Crystal & System & Method & Calculated E_gap (HOMO-LUMO) [eV] \\
\hline
ordered BiSbS1.5Te1.5 & V_{Te} (q = 0) (site 2 of 3) in a sheet, supercell size: 20 atoms & PBE & 0.000 \\